[MS1] tetragonal MgHfNi₂Bi₂(110) surface in I4̄2d, 4.4 Å slab (remark: doubtful: it includes the strain energy of another functional's geometry): γ_surf = 1.17 J/m²
[r²SCAN] tetragonal PtIn₆ in P4/mmm: electronic density of states near the Fermi level (within about 0.4 eV) = 0.445 states/eV per atom
[LDA] CsVO3 in Pbcm, (010) surface, 12.1 Å film: γ_surf = 0.35 J/m²
[TASK] orthorhombic Ag₂ClBr(110) surface in Fmm2, 8.1 Å slab: conduction band minimum below the vacuum level = 2.52 eV